DFT results

Crystal; Symmetry; System; Theory; Average nearest-neighbor outward relaxation at the defect site [Å]; Greatest distance moved by any host atom [Å]
Au8Ga2Sb; P-1; neutral Ga-on-Au antisite (8-fold site), 33-atom cell; PBEsol; -0.027; 0.189
monoclinic ordered ScTa0.5Nb0.5O4; P2; neutral O vacancy (V_O) (site 4 of 4), supercell of 24 atoms; r2SCAN; -0.015; 0.058
In4Al2P3As3; P3m1; neutral P-on-Al antisite (site 1 of 2), 48-atom cell; r2SCAN; 0.029; 0.093
tetragonal CaLa2CBi; P4/mmm; neutral Bi vacancy (V_Bi), supercell of 30 atoms; r2SCAN; 0.008; 0.484
Sn3Ge4Si5; Cm; neutral Sn vacancy (next to 2 Ge and 2 Si), 24-atom cell; r2SCAN; -0.791; 2.650
monoclinic InTlNa2S4; P2/m; neutral Tl vacancy (V_Tl), supercell of 32 atoms; r2SCAN; 0.056; 0.085
triclinic MnYGeO5; P-1; neutral antisite Mn on the Ge sublattice (Mn_Ge), supercell of 32 atoms; r2SCAN; 0.084; 0.385
orthorhombic Sc5SbBi4; Immm; neutral Bi vacancy (V_Bi) (site 1 of 2), supercell of 30 atoms; r2SCAN; 0.039; 0.049
tetragonal RhRu3Y4; P4/mmm; neutral antisite Rh on the Ru sublattice (Rh_Ru) (site 1 of 3), supercell of 32 atoms; r2SCAN; 0.015; 0.015
monoclinic Ta3CrTi2C6; C2/m; neutral Ta vacancy (V_Ta) (site 1 of 2), supercell of 24 atoms; PBEsol; 0.042; 0.193
rhombohedral PdPtCo3; R3m; neutral antisite Pt on the Pd sublattice (Pt_Pd), supercell of 35 atoms; r2SCAN; -0.003; 0.020
W3Si5C8; Cm; neutral W vacancy (site 2 of 3), 32-atom cell; r2SCAN; 0.017; 0.226